First-principles data

At the HSE06 hybrid DFT level, an O vacancy holding one H (charge 0; as H on metal; the missing O was bonded to 2 In and 2 Zn; nearest metals In at 2.0 Å, Zn at 2.1 Å, In at 2.2 Å, Zn at 2.2 Å and Zn at 3.5 Å) in amorphous In-Ga-Zn oxide (In:Ga:Zn = 1:1:2) (remark: not checked against measurements; a learned potential made the glass) shows an energy of charge state q minus the mean energy of states q−1 and q+1 (q is never stable when positive) of 0.66 eV.
According to HSE06 hybrid DFT, an O vacancy with one H 3.2 Å away (charge 0; as H on metal; the missing O was bonded to 3 In and 1 Ga; the metals nearest to the vacant site are In at 1.9 Å, Zn at 2.1 Å, In at 2.3 Å, Ga at 3.0 Å and Ga at 3.5 Å) in low-density a-InGaZnO4 (ρ = 5.53 g/cm³) (remark: not checked against measurements; a learned potential made the glass) has an energy of charge state q minus the mean energy of states q−1 and q+1 (q is never stable when positive) of 1.40 eV.